bare Cu(111) surface relative to amorphous SiO$_{2}$ with 4.1 OH nm⁻², initial uptake of dicarbonyl(cyclopentadienyl)cobalt with no inhibitor, p$_{precursor}$ = 10 Pa by transition-state theory on r2SCAN+rVV10 (no better than guessing on published processes) (remark: this method missed its lab check on sticking probabilities; first steps on ideal surfaces, not a film's selectivity; one patch of a glass that a learned potential made; the limits are for a further step that takes 1 s or no time; the slab has a lower form; this approach missed its lab check on selectivity; uptake on Cu(111) may be too high; uptake on SiO2 may be too low) → lower limit of log10 of the uptake rate on Cu(111) over that on SiO2 (250 °C) 12.7, lower limit of log10 of the uptake rate on Cu(111) over that on SiO2 (350 °C) 10.7, upper limit of log10 of the uptake rate on Cu(111) over that on SiO2 (250 °C) 15.4, upper limit of log10 of the uptake rate on Cu(111) over that on SiO2 (350 °C) 13.6